Calculated properties

DFT (r2SCAN) gives MnCo3Ni12 (space group P4/mmm, #123) (remark: doubtful: the cell isn't fully relaxed) an E_form of 0.0 eV atom⁻¹.

DFT (PBEsol) predicts that Mg2ScPd3 (space group P4/mmm, #123) has an E_form of -0.8 eV atom⁻¹.

SCAN predicts that In2Ga2S5Se (space group C2) has an E_form of -0.6 eV atom⁻¹.

DFT (PBEsol) gives Lu6TeO12 (space group R-3, #148) an E_form of -3.2 eV atom⁻¹.

DFT (r2SCAN) gives chalcopyrite ZnGeAs2 an E_form of -0.2 eV atom⁻¹. Measurements on it find a formation enthalpy of -73.2 kJ/mol.

DFT (PBEsol) predicts that Cs2BaSn2Te4 (space group C2/m, #12) has an E_form of -0.9 eV atom⁻¹.

rev-vdW-DF2 gives Pd2Ni3In3 (space group P-62m, #189) (remark: doubtful: it includes the strain energy of another functional's geometry) an E_form of -0.1 eV atom⁻¹.

DFT-LDA predicts that CoCuAl (space group Imma, #74) (remark: doubtful: it includes the strain energy of another functional's geometry) has an E_form of 0.0 eV atom⁻¹.

hybrid DFT (HSE06) predicts that TiAu4 (space group C2/m, #12) has an E_form of -0.2 eV atom⁻¹.

DFT (r2SCAN) gives Bi6S2Te7 (space group C2/m, #12) an E_form of -0.3 eV atom⁻¹.

DFT (PBEsol) gives Mn4SiC2As (space group P-6m2, #187) (remark: not the ground state) an E_form of -0.2 eV atom⁻¹.

DFT (PBEsol) predicts that Mo4Cr3WMn4Ga4 (space group P-43m) has an E_form of 0.0 eV atom⁻¹.

BEEF-vdW gives LuLiO2 (space group P63/mmc, #194) an E_form of -2.9 eV atom⁻¹.

SevenNet-l3i5 (machine-learned potential) predicts that Cr6CoAl (space group P4/mmm, #123) has an E_form of 0.0 eV atom⁻¹.

vdW-DF-C09 gives Bi2Sb2S3 (space group R-3m, #166) an E_form of -0.4 eV atom⁻¹.

r2SCAN+D3(BJ) gives Hf6P3Se4S2 (space group C2/m, #12) an E_form of -1.6 eV atom⁻¹.